Computed values

Au2Al2Se3S (No. 6) | HSE06+D3 | lattice parameter along the a axis: 4.997 angstrom | length of lattice vector b: 6.164 angstrom | unit-cell edge length c: 6.582 angstrom | mass per unit volume: 5.872 g/cc | average nearest-neighbor distance: 2.355 angstrom | lattice angle β of the conventional cell: 91.49 °
tungsten(VI) oxide (No. 57) | r2SCAN meta-GGA | lattice parameter along the a axis: 3.909 angstrom | length of lattice vector b: 7.667 angstrom | unit-cell edge length c: 7.451 angstrom | mass per unit volume: 6.897 g/cc; vs lab value: WO3 (P21/c): density = 7.16 g/cm³ (specific gravity)
ZrSSe (No. 156) | r2SCAN+D3(BJ) | lattice parameter along the a axis: 3.727 angstrom | unit-cell edge length c: 6.010 angstrom | mass per unit volume: 4.645 g/cc | average nearest-neighbor distance: 2.604 angstrom | distance from sulfur to the closest atom in its first coordination shell: 2.560 angstrom | maximum first-shell bond length around sulfur: 2.560 angstrom
Mg2Zn3O5 (I4/mmm), +2% biaxial strain in the (001) plane | r2SCAN meta-GGA | lattice parameter along the a axis: 3.065 angstrom | unit-cell edge length c: 20.84 angstrom | mass per unit volume: 5.507 g/cc | average nearest-neighbor distance: 2.081 angstrom | distance from zinc to the closest atom in its first coordination shell: 2.081 angstrom | maximum first-shell bond length around zinc: 2.168 angstrom
WMoSe4 (No. 187) | r2SCAN+rVV10 | lattice parameter along the a axis: 3.305 angstrom | unit-cell edge length c: 13.12 angstrom | mass per unit volume: 7.973 g/cc | average nearest-neighbor distance: 2.529 angstrom | mean separation ⟨d⟩ between selenium and its 3 closest neighbors: 2.529 angstrom
YSH (No. 194), -2% biaxial strain in the (11-20) plane | HSE06 hybrid DFT | lattice parameter along the a axis: 3.705 angstrom | unit-cell edge length c: 7.242 angstrom | mass per unit volume: 4.636 g/cc | average nearest-neighbor distance: 2.350 angstrom | distance from yttrium to the closest atom in its first coordination shell: 2.132 angstrom | maximum first-shell bond length around yttrium: 2.167 angstrom
LaNb2Ru3 (No. 123) | r2SCAN meta-GGA | lattice parameter along the a axis: 3.166 angstrom | unit-cell edge length c: 10.77 angstrom | mass per unit volume: 9.661 g/cc | average nearest-neighbor distance: 2.737 angstrom | mean separation ⟨d⟩ between niobium and its 8 closest neighbors: 2.702 angstrom
Mg8SeSTe6 (No. 6), -2% uniaxial strain along [010] | HSE06 hybrid DFT | lattice parameter along the a axis: 7.268 angstrom | length of lattice vector b: 8.748 angstrom | unit-cell edge length c: 7.788 angstrom | mass per unit volume: 3.592 g/cc | average nearest-neighbor distance: 2.621 angstrom | distance from selenium to the closest atom in its first coordination shell: 2.577 angstrom